DFT results

| compound | space group | system | method | E_vac − EF [eV] |
|---|---|---|---|---|
| monoclinic BaAu₂Zn₃ (201) surface | C2/m, no. 12 | - | r2SCAN | 2.77 |
| FeB-type thorium monosilicide (210) surface | - | - | r2SCAN | 3.31 |
| orthorhombic HgSnSe (001) surface | Cmme, no. 67 | - | r2SCAN+rVV10 | 4.09 |
| orthorhombic MgPd₂In₃ (001) surface | Cmcm, no. 63 | - | r2SCAN | 4.17 |
| tetragonal Zr₂ZnGa₂ (210) surface | P4/mbm, no. 127 | - | r2SCAN | 4.35 |
| tetragonal AgPd₂PtS₄ (121) surface | P4₂/m, no. 84 | - | r2SCAN | 5.56 |
| monoclinic Sr₂Pd₂In (11-1) surface | C2/c, no. 15 | - | r2SCAN | 2.94 |
| tetragonal YNiCuSi₂ (112) surface | I-4m2, no. 119 | spin polarization neglected | r2SCAN | 4.34 |
| CrB-type HfAl | Cmcm | (061) surface | PBEsol | 4.42 |
| cubic ordered VW₀.₅Mo₀.₅ (110) surface | F-43m, no. 216 | - | r2SCAN | 4.78 |
| cubic NiBi₃ (100) surface | Im-3, no. 204 | spin polarization neglected | r2SCAN+rVV10 | 4.29 |
| Fe6Al2B | P-62m | (10-10) surface | r2SCAN | 4.58 |
| La5Pb2Sn2 | Cmce | (100) surface | r2SCAN+rVV10 | 4.21 |
| orthorhombic Y₂Ge₅ (103) surface | Pmmn, no. 59 | - | r2SCAN | 4.18 |
| Ti2IrGa3 | P63/mmc | (10-13) surface | r2SCAN | 4.15 |
| rhombohedral SnSb₃ (0001) surface | R-3m, no. 166 | - | r2SCAN+rVV10 | 4.73 |